Simulation summary

With r²SCAN, we obtain for Ti5Co [Cmcm] an orbital-resolved DOS at E_F for Ti 3d (eV⁻¹ per Ti atom) of 1.03 and an orbital-resolved DOS at E_F for Co 3d (eV⁻¹ per Co atom) of 0.37.
With r²SCAN, we obtain for monoclinic intermetallic La2Ag2Ga [C2/m] an orbital-resolved DOS at E_F for La 5d (eV⁻¹ per La atom) of 1.16, an orbital-resolved DOS at E_F for La 4f (eV⁻¹ per La atom) of 0.13, an orbital-resolved DOS at E_F for Ag 4d (eV⁻¹ per Ag atom) of 0.071, an orbital-resolved DOS at E_F for Ga 4s (eV⁻¹ per Ga atom) of 0.029 and an orbital-resolved DOS at E_F for Ga 4p (eV⁻¹ per Ga atom) of 1.05.
Calculations on monoclinic intermetallic Ag8AuZn2 [C2/m] with r²SCAN yield an orbital-resolved DOS at E_F for Ag 4d (eV⁻¹ per Ag atom) of 0.036, an orbital-resolved DOS at E_F for Au 5d (eV⁻¹ per Au atom) of 0.056 and an orbital-resolved DOS at E_F for Zn 3d (eV⁻¹ per Zn atom) of 0.004.
Calculations on monoclinic scandium nickel silicide (ScNi3Si2) [C2/m] with r²SCAN yield an orbital-resolved DOS at E_F for Sc 3d (eV⁻¹ per Sc atom) of 0.61, an orbital-resolved DOS at E_F for Ni 3d (eV⁻¹ per Ni atom) of 0.50 and an orbital-resolved DOS at E_F for Si 3p (eV⁻¹ per Si atom) of 0.33.
Calculations on SrIr2Zn9 [I41/amd] with r²SCAN yield an orbital-resolved DOS at E_F for Sr 4d (eV⁻¹ per Sr atom) of 0.56, an orbital-resolved DOS at E_F for Ir 5d (eV⁻¹ per Ir atom) of 0.51 and an orbital-resolved DOS at E_F for Zn 3d (eV⁻¹ per Zn atom) of 0.010.
With r²SCAN, we obtain for triclinic Cu7O4(TeO4)2(SO4)2 [P-1] an orbital-resolved DOS at E_F for Cu 3d (eV⁻¹ per Cu atom) of 0.27, an orbital-resolved DOS at E_F for Te 5s (eV⁻¹ per Te atom) of 0.019, an orbital-resolved DOS at E_F for Te 5p (eV⁻¹ per Te atom) of 0.060, an orbital-resolved DOS at E_F for S 3p (eV⁻¹ per S atom) of 0.003 and an orbital-resolved DOS at E_F for O 2p (eV⁻¹ per O atom) of 0.18.
Calculations on tetragonal ordered MgGa0.5Al0.5 [P4/mmm] with r²SCAN yield an orbital-resolved DOS at E_F for Ga 4s (eV⁻¹ per Ga atom) of 0.080, an orbital-resolved DOS at E_F for Ga 4p (eV⁻¹ per Ga atom) of 0.46 and an orbital-resolved DOS at E_F for Al 3p (eV⁻¹ per Al atom) of 0.40.
Calculations on rhombohedral intermetallic AgIn12Sn6 [R-3] with r²SCAN yield an orbital-resolved DOS at E_F for Ag 4d (eV⁻¹ per Ag atom) of 0.045, an orbital-resolved DOS at E_F for In 5s (eV⁻¹ per In atom) of 0.13, an orbital-resolved DOS at E_F for In 5p (eV⁻¹ per In atom) of 0.27, an orbital-resolved DOS at E_F for Sn 5s (eV⁻¹ per Sn atom) of 0.083 and an orbital-resolved DOS at E_F for Sn 5p (eV⁻¹ per Sn atom) of 0.40.
With r2SCAN+rVV10, we obtain for rhombohedral La8PdAs3Te4 [R-3m] an orbital-resolved DOS at E_F for La 5d (eV⁻¹ per La atom) of 0.74, an orbital-resolved DOS at E_F for La 4f (eV⁻¹ per La atom) of 0.077, an orbital-resolved DOS at E_F for Pd 4d (eV⁻¹ per Pd atom) of 0.078, an orbital-resolved DOS at E_F for As 4s (eV⁻¹ per As atom) of 0.002, an orbital-resolved DOS at E_F for As 4p (eV⁻¹ per As atom) of 0.065 and an orbital-resolved DOS at E_F for Te 5s (eV⁻¹ per Te atom) of 0.004.
Calculations on Y4RhPd3 [Pmm2] with r²SCAN yield an orbital-resolved DOS at E_F for Y 4d (eV⁻¹ per Y atom) of 0.82, an orbital-resolved DOS at E_F for Rh 4d (eV⁻¹ per Rh atom) of 0.27 and an orbital-resolved DOS at E_F for Pd 4d (eV⁻¹ per Pd atom) of 0.10.
With r²SCAN, we obtain for orthorhombic iron aluminum boride (Fe6AlB2) [Immm] an orbital-resolved DOS at E_F for Fe 3d (eV⁻¹ per Fe atom) of 0.59, an orbital-resolved DOS at E_F for Al 3p (eV⁻¹ per Al atom) of 0.18 and an orbital-resolved DOS at E_F for B 2p (eV⁻¹ per B atom) of 0.16.
With r²SCAN, we obtain for tetragonal intermetallic Pd3CuAu12 [P4/mmm] an orbital-resolved DOS at E_F for Pd 4d (eV⁻¹ per Pd atom) of 0.25, an orbital-resolved DOS at E_F for Cu 3d (eV⁻¹ per Cu atom) of 0.064 and an orbital-resolved DOS at E_F for Au 5d (eV⁻¹ per Au atom) of 0.14.